Calculated properties

When the isolated neutral Si–Hg diatomic system (energy: CM frame, scattering: classical, potential: repulsive part, state: lowest found) is calculated with scalar-relativistic ωB97M-V (remark: not checked against measurements), the σ_m at 100 eV is 4.11 Å², the σ_m at 300 eV is 2.57 Å², the σ_m at 1000 eV is 1.35 Å² and the σ_m at 3000 eV is 0.679 Å².
We ran transition-state theory with Eckart tunneling on ωB97M-V//ωB97X-D3(BJ) on the gas-phase protolysis SiH3N(CH3)2 + CH3OH → SiH2(N(CH3)2)(OCH3) + H2 (remark: this method missed its lab check on rates) and found that its base-10 logarithm of the high-pressure-limit probability of reaction per collision at 100 °C is -20.8, its base-10 logarithm of the high-pressure-limit probability of reaction per collision at 200 °C is -17.7, its base-10 logarithm of the high-pressure-limit probability of reaction per collision at 300 °C is -15.7 and its base-10 logarithm of the high-pressure-limit probability of reaction per collision at 400 °C is -14.2.
When Si-O bond breaking by H2O in the water-solvated Si(OH)3-OSiH3 cluster model of SiO2 (in neat water with 2 additional explicit waters, associative route) is calculated with ωB97M-V/SMD//B3LYP-D4 (remark: this method missed its lab check), the contribution of the gas-phase electronic energy to Δ‡G at T = 25 °C is 37.2 kJ mol⁻¹, the continuum solvation contribution to the Gibbs energy of activation at 25 °C is -7.2 kJ mol⁻¹, the ZPE part of the Gibbs barrier (25 °C) is 10.3 kJ mol⁻¹, the thermal enthalpy term in the activation free energy at 25 °C is -10.5 kJ mol⁻¹ and the activation entropy term −TΔS‡ at 25 °C is 65.3 kJ mol⁻¹.
We ran RPBE//rev-vdW-DF2 on the surface reaction SiClF2* → SiF2* + Cl* on the Si-terminated PtSi(011) surface (axes b < a < c) (remark: not checked against measurements) and found that its Δ_rE for separately adsorbed species is -0.13 eV.
We ran HSE06 on r²SCAN geometries on a Ga atom (bonded to 4 O; 3.59 Å from the defect) at an O vacancy (charge 0; the missing O was bonded to 1 In, 1 Ga and 2 Zn; nearest metals Ga at 1.6 Å, Zn at 1.8 Å, In at 2.2 Å, Zn at 2.6 Å and Ga at 3.5 Å) in low-density a-InGaZnO4 model with ρ = 5.53 g·cm⁻³ (remark: such values missed their lab check; a learned potential made the glass) and found that its C_Q(⁷¹Ga) is 14.5 MHz.
When an isolated pair of neutral F and Ge atoms (lowest electronic state found, relative to the separate atoms) is calculated with scalar-relativistic r²SCAN (remark: not checked against measurements), the interatomic potential energy U(r) at r = 0.15 Å is 9671.5 eV, the interatomic potential energy U(r) at r = 0.2 Å is 5529.3 eV, the interatomic potential energy U(r) at r = 0.25 Å is 3524.8 eV, the interatomic potential energy U(r) at r = 0.3 Å is 2348.2 eV, the interatomic potential energy U(r) at r = 0.35 Å is 1583.9 eV and the interatomic potential energy U(r) at r = 0.4 Å is 1098.4 eV.
When the reaction O-H* + Ru(tmm)(CO)3 → O-Ru(CO)3(tmm·H)* (Ru(tmm)(CO)3 = tricarbonyl(trimethylenemethane)ruthenium) at a full inhibitor layer of aniline (bound by aniline + OH* → C6H6N* + H2O; 2.3 per nm²) on hydroxylated m-ZrO2(-111) with 4.5 bridging OH/nm² (lateral cell area: 1.33 nm²) is calculated with HSE06-D3(BJ)//r²SCAN+rVV10 (remark: not checked against measurements), the energy of the adsorbed products relative to the separated reactants is 0.10 eV.
We ran PBEsol + non-self-consistent spin-orbit coupling on rescaled r²SCAN geometries on a freestanding 0.84 nm (10-10) film of molybdenum phosphide (P-6m2) (6 atomic layers thick, different top and bottom surfaces, ordered adsorption of F (9.7 atoms/nm²) on the P-terminated top only, conduction along [1-210] at 300 K) (remark: not checked against measurements) and found that its conductance per unit width in the ballistic limit is 7.66 G₀/nm, its Sharvin conductance per unit area is 0.711 ×10¹⁵ S/m², its Sharvin conductance per unit area relative to the bulk value is 1.13, its conductivity relative to bulk at the same constant relaxation time is 0.709 and its ballistic conductance normalized to the clean-film value in the same crystallographic direction is 0.971.
We ran LAK on r²SCAN geometries on an In atom (bonded to 5 O; 2.85 Å from the defect) at interstitial H (charge +1; as a hydroxyl; nearest metals Zn at 2.3 Å, In at 2.7 Å, Zn at 2.7 Å, Zn at 2.8 Å and In at 2.8 Å) in In-Zn-O in the amorphous phase (In:Zn at. ratio 1:3) (remark: such values missed their lab check, which had only other elements; a learned potential made the glass) and found that its indium-115 quadrupolar coupling C_Q is -184 MHz.
We ran r²SCAN+rVV10 on Lu+Nb co-substituted HfO2 with the tetragonal P42/nmc structure (cation-site fractions: 3.12% Lu, 3.12% Nb) (0 GPa, Hf30LuNbO64 quasirandom supercell, single configuration) and found that its crystallographic density is 10.439 g/cm³ and its effective frequency of the polar phonons is 153 cm-1.
We ran LAK on r²SCAN geometries on an O atom (of a hydroxyl; neighbours In at 2.16 Å (which has 5 O), In at 2.27 Å (6 O); H at 0.980 Å; 0.98 Å from the defect) at interstitial H (charge -1; as a hydroxyl; nearest metals In at 2.7 Å, In at 2.7 Å, In at 2.9 Å, In at 3.0 Å and Ga at 3.0 Å) in amorphous In-Ga-Zn-O (In:Ga:Zn = 3:1:1) (remark: such values missed their lab check; a learned potential made the glass; metals trap two of the electrons, and in HSE06 such forms are almost never as stable as charge +1) and found that its C_Q(¹⁷O) is -5.78 MHz and its asymmetry η_Q of the quadrupole coupling tensor is 0.54.
When HfCp2Me2 adsorbed on β-Si3N4(0001) with 6.0 NH2 and 6.0 NH per nm² (coverage 0.67 per nm², intact) is calculated with r²SCAN+rVV10 (remark: not checked against measurements), the ΔE_ads (negative means binding) is -0.69 eV.
We ran DFT (r2SCAN) on cleavage on the (100) plane of Si (Fd-3m) (cut between atomic planes 1.36 Å apart) and found that its cohesive stress at a rigid separation of 1.4 Å is 18.6 GPa, its cohesive stress at a rigid separation of 1.9 Å is 9.88 GPa, its cohesive stress at a rigid separation of 2.6 Å is 3.80 GPa and its cohesive stress at a rigid separation of 3.6 Å is 0.90 GPa.
We ran DFT-PBEsol on a Zr_Al center in corundum (alumina) (net charge +1 e) and found that its shortest Zr–O distance around Zr (×3) is 1.97 Å, its Zr–O bond-stretching stiffness for each of the 3 O atoms closest to Zr is 15.9 eV/Å², its d(Zr–O) for the 4th–6th nearest O atoms is 2.15 Å and its bond-stretching force constant k between Zr and its 4th through 6th closest O atoms is 4.7 eV/Å².
We ran LAK on r²SCAN geometries on a Zn atom (neighbours O at 1.90, 1.95, 2.11 and 2.36 Å; H at 1.62 Å; nearest metal Zn at 2.83 Å; 1.62 Å from the defect) at interstitial H (charge 0; as H on metal; nearest metals Zn at 1.6 Å, Zn at 1.7 Å, Ga at 2.6 Å, Zn at 2.7 Å and Zn at 2.9 Å) in Ga-Zn-O in the amorphous phase (Ga:Zn at. ratio 1:2) (remark: a learned potential made the glass; the structure isn't a minimum in HSE06; this form is never the stable one in HSE06) and found that its site-projected s spin magnetisation (PAW sphere) is 0.007 electrons, its p spin population ρ_p inside the atom's PAW sphere is 0.009 electrons and its atomic d spin population ρ_d within the PAW radius is 0.052 electrons.
When defect complex of an oxygen vacancy and an added chlorine atom near the a-Al2O3/a-InGaZnO4 heterointerface (0.7 Å into the a-InGaZnO4 from interface 2) is calculated with HISS (remark: one site in one model; not checked against measurements), the energy required to remove the Cl atom to a free neutral atom at fixed defect charge +1 is 4.98 eV.
When an O atom (bonded to 4 In; 3.31 Å from the defect) at interstitial H (charge -1; as a hydroxyl; nearest metals Zn at 2.7 Å, In at 2.7 Å, In at 2.8 Å, Zn at 2.8 Å and In at 3.0 Å) in In-Zn-O in the amorphous phase (In:Zn at. ratio 1:1) is calculated with DFT (r2SCAN) (remark: such values missed their lab check; a learned potential made the glass; it may ionize in a larger cell; metals trap two of the electrons, and in HSE06 such forms are almost never as stable as charge +1; includes a lasting rearrangement of the glass), the C_Q(¹⁷O) is 1.84 MHz and the asymmetry η_Q of the quadrupole coupling tensor is 0.28.
We ran r²SCAN+rVV10//rev-vdW-DF2 on the splitting of surface-bound MoONCl2 into surface-bound MoONCl and one chlorine adatom on the (001) face of beta-Mo2N terminated by molybdenum and nitrogen (remark: the same calculation in rev-vdW-DF2 missed its lab check) and found that its activation barrier relative to the adsorbed reactant is 0.14 eV.
When the extrinsic Frank partial in zinc telluride (F-43m) (b = 1/3⟨111⟩, ξ = ⟨110⟩, SF plane (111), best core geometry from the search, dipole configuration under periodic boundary conditions, core spacing 22 Å) is calculated with DFT (r2SCAN) (remark: not checked against measurements), the min. bond angle (Zn core) is 75 °, the θ_max at the Zn core is 151 °, the (ΔV/V_bulk)_min of the atomic Voronoi cells at the Zn core is -9.9 % and the maximum change in atomic Voronoi volume relative to bulk at the Zn core is 7.8 %.
We ran ωB97X-D3(BJ) on gaseous HN3⁺ (doublet, cation of: hydrazoic acid) and found that its lowest charge from Hirshfeld population analysis on any N site without bonds to H is 0.28 e, its highest Hirshfeld charge among N atoms not bonded to H is 0.29 e, its q_Hirshfeld(NH group) is 0.43 e, its lowest Hirshfeld spin population on one N atom that bears no H is -0.02, its highest Hirshfeld spin population on one N atom that bears no H is 0.31 and its Hirshfeld spin density on the NH group is 0.71.
We ran DFT (r2SCAN) on a Si dangling bond (backed by two Ge and one Si) with added S near the interface of HfO2/SiO2 on Si0.75Ge0.25(001) strained to Si (0.6 Å deep in Si0.75Ge0.25 from interface 4, the bottom (001) face of Si0.75Ge0.25 in contact with SiO2) (remark: one site in one model; the site was built around H, so may be tight; a lower structure may be missing; the passivant also bonds to other atoms; not checked against measurements) and found that its energy required to remove the S atom to a free neutral atom at fixed defect charge -1 is 3.95 eV, its energy cost of removing the bound S as a free atom with the Fermi energy at the valence band edge E_v of Si0.75Ge0.25 is 3.67 eV, its E_b vs. free S atom (E_F = E_v + E_g/2 in Si0.75Ge0.25, > 0 if bound) is 3.95 eV and its E_b vs. free S atom (E_F = E_c of Si0.75Ge0.25, > 0 if bound) is 3.95 eV.
We ran ωB97M-V/C-PCM//B3LYP-D4 on Si–Si bond scission in SiH(SiH3)2-SiH3 (Si cluster model) by aqueous F⁻ in the presence of NH4⁺ (1 M pre-complexed etchant, +3 explicit H2O, associative route) (remark: this method missed its lab check) and found that its reactant-complex free energy at 25 °C, referenced to the free reactants is 32.4 kJ mol⁻¹, its Gibbs free energy of the first transition state (Si-F bond formation) relative to the separated reactants at 25 °C is 71.0 kJ mol⁻¹, its G(first intermediate, adduct) − G(separated reactants) at 25 °C is 61.1 kJ mol⁻¹, its Gibbs energy of the second transition state relative to the separated reactants (Si-O forms and Si-Si breaks, 25 °C) is 119.5 kJ/mol, its G(INT2) − G(separated reactants) at 25 °C (bond broken, new group on the center) is 113.0 kJ mol⁻¹ and its Gibbs free energy of TS3 (H transfer) relative to the separated reactants at 25 °C is 112.7 kJ mol⁻¹.
We ran DFT (r2SCAN) on C-substituted HfO2 with the tetragonal P42/nmc structure and an C cation fraction of 6.25% (0 GPa, Hf30C2O64 quasirandom supercell, single configuration) (remark: not checked against measurements; the tetragonal cell is distorted, and is tetragonal only on average) and found that its pseudocubic short-axis length is 5.058 Å, its intermediate-length cell edge in the pseudocubic setting is 5.090 Å and its longest pseudocubic axis is 5.206 Å.
We ran ωB97M-V//ωB97X-D3(BJ) on the breakup of free Mg(NCO)2⁺ into the NCO⁺ fragment ion and its neutral partner Mg(NCO) (remark: not checked against measurements) and found that its ΔE_diss(0 K) is 5.88 eV.
We ran a collision-limit estimate on ωB97M-V//PBE0-D3(BJ) on the gas-phase reaction Fe(cod)(CO)3 → Fe(cod)(CO)2 + CO (cod: 1,5-cyclooctadiene) (remark: not checked against measurements; unsure, as CCSD(T) disagrees) and found that its log10 of the upper limit to the high-pressure-limit rate constant (s⁻¹) at 200 °C is 8.0, its log10 of the upper limit to the high-pressure-limit rate constant (s⁻¹) at 300 °C is 9.9 and its log10 of the upper limit to the high-pressure-limit rate constant (s⁻¹) at 400 °C is 11.2.
When the isolated neutral Kr–Ba diatomic system (positive sign corresponds to δ+ on Ba, lowest electronic state obtained) is calculated with scalar-relativistic r²SCAN, the dipole moment at a separation of 0.35 Å is -1.99 D, the dipole moment at a separation of 0.4 Å is -3.20 D, the dipole moment at a separation of 0.45 Å is 1.09 D, the dipole moment at a separation of 0.5 Å is -0.53 D, the dipole moment at a separation of 0.6 Å is -0.73 D and the dipole moment at a separation of 0.7 Å is -0.29 D.
When the recoil ejection of GeH from the surface of Ge(111) with a monolayer of H in on-top sites (one per top-layer Ge) (GeH group with 3 Ge–Ge bonds to the solid and its Ge at 1.55 Å below the outermost atom, launched as a whole along the outward normal, 1.25 nm² surface cell, T = 0 K) is calculated with r²SCAN molecular dynamics (remark: this method missed its lab check on differences between elements' cohesive energies), the threshold recoil energy is 7.03 eV and the ratio of threshold recoil energy to frozen-atom removal energy is 1.25.
We ran RPBE on rescaled r²SCAN geometries on H trapped at a vacancy of Al in TiAlN2 (I41/amd) (H next to 1 N, one Ti atom moved from its own site to a site of Al, including the vacancy's formation, H taken from H2 gas, removed Al referred to the pure element) (remark: not checked against measurements) and found that its E_sol (no ZPE) is 1.22 eV and its ZPE-corrected solution energy (ZPE from r2SCAN) is 1.39 eV.
When In3Ni2 (P-3m1) is calculated with RPBE (remark: not checked against measurements), the ρλ along the a axis at constant λ is 13.4 ×10⁻¹⁶ Ω m², the ρλ along the c axis at constant λ is 20.4 ×10⁻¹⁶ Ω m² and the ρλ averaged over directions at constant λ is 15.1 ×10⁻¹⁶ Ω m².
We ran B2GP-PLYP-D3(BJ)//ωB97X-D3(BJ) on the electron-induced heterolytic cleavage C2F → CF⁺ + C⁻ in the gas phase (parent molecule: fluoroethynyl radical) (remark: not checked against measurements) and found that its 0 K thermochemical limit for the reaction is 13.18 eV.
When the reaction CH2CHCHCHO* + O* → CH2CHCHCO* + OH* on the Rh(211) surface is calculated with harmonic transition-state theory on r²SCAN+rVV10//rev-vdW-DF2 (remark: the same calculation in rev-vdW-DF2 missed its lab check on barriers; the slab's lower magnetic state isn't used), the log10 of the forward rate constant in s⁻¹ at 200 °C, per site at unit coverages is -2.3, the log10 of the forward rate constant in s⁻¹ at 300 °C, per site at unit coverages is 0.3, the log10 of the forward rate constant in s⁻¹ at 400 °C, per site at unit coverages is 2.2 and the log10 of the reverse rate constant in s⁻¹ at 300 °C, per site at unit coverages is -0.6.
When the reaction BCl* → B* + Cl* (decomposition of an adsorbed fragment; the group's Cl moves to a surface Ge atom that is three or more bonds from its site) bridging neighbouring atoms of two dimers in one row (Ge and Ge) on otherwise clean Si(001)-(2×1) with a Ge top layer (2.36 nm² slab cell) is calculated with RPBE//r²SCAN+rVV10 (remark: not checked against measurements; the surface rearranged as it relaxed), the reaction energy (negative = exothermic) is 0.80 eV and the ΔE_rxn, product at the best site found is 0.55 eV.